compound & symmetry & functional & mixing enthalpy with respect to R3c LiNbO$_{3}$ and R3c NaNbO$_{3}$ [meV per atom] \\
\hline
NaLiNb2O6 & R3 & DFT-PBEsol & 16.64 \\